formula	method	stretched C-H bond length in the TS geometry (bond breaking) [Å]	magnitude of the imaginary frequency at the transition state in the rigid-slab approximation [cm^-1]	net charge on the adsorbate at the saddle point (Bader partitioning) [e]	zero-point vibrational energy correction to the forward reaction barrier [eV]
H-transfer step from adsorbed CH$_{3}$CH$_{2}$CH$_{2}$ to the Ru(10$\bar{1}$1) surface, CH$_{3}$CH$_{2}$CH$_{2}$* → CH$_{3}$CHCH$_{2}$* + H*	rev-vdW-DF2	1.51	861	-0.26	-0.11